[r2SCAN+rVV10] Rb2AgAlSb2 in Ibam: formation energy = -0.41 eV per atom
[r²SCAN] ordered K0.25Na0.75Si2 in P6/mmm, no. 191: formation energy = 0.09 eV per atom
[r2SCAN+rVV10] Cu3HfTe3I in R3m, no. 160: formation energy = -0.42 eV per atom
[r2SCAN+rVV10] SrGa2Si2As2 in R-3m, no. 166: formation energy = -0.54 eV per atom
[r2SCAN+U] CuBe4AlO6 in R-3m, no. 166: formation energy = -2.82 eV per atom
[r2SCAN+U] LaCu7O12 in Im-3, no. 204: formation energy = -0.98 eV per atom
[r2SCAN+D4] Bi2PtTe4 in R-3m: formation energy = -0.17 eV per atom
[r2SCAN+rVV10] InSb2S4I in C2/m, no. 12: formation energy = -0.46 eV per atom
[r²SCAN] Mo2NH in I41/amd: formation energy = -0.21 eV per atom
[r²SCAN] CaMgN in C2/m, no. 12: formation energy = -0.79 eV per atom
[r2SCAN+rVV10] MgBe2Si2 in P-3m1, no. 164: formation energy = 0.22 eV per atom
[rev-vdW-DF2] IrGe2 in Fm-3m: formation energy = -0.20 eV per atom
[r²SCAN] GGG (Gd3Ga5O12) in Ia-3d, no. 230: formation energy = -2.77 eV per atom
[r²SCAN] LiAlB4 in P6/mmm, no. 191: formation energy = -0.15 eV per atom
[r²SCAN] LiCaN in Pnma, no. 62, no spin: formation energy = -0.76 eV per atom
[r2SCAN0] Lu8Zr5O22 in Amm2, no. 38: formation energy = -3.80 eV per atom